Computed values

According to DFT-HSE06, a S dopant on an As site paired with an interstitial H atom in ZB gallium(III) arsenide (charge +1, spin 1/2, about C3v symmetry, nucleus: As with 4 Ga at 2.42 to 2.46 Å, 3.64 Å from the atom with the most spin, mean of 3 alike) (remark: this charge is never the stable one; the isotropic part lacks core polarization; in a test radical the isotropic part was over 25% off the all-electron value) has an isotropic hyperfine coupling to arsenic-75 of 10.7 MHz and an axial hyperfine interaction parameter b for ⁷⁵As (where A∥ = a + 2b) of 0.91 MHz.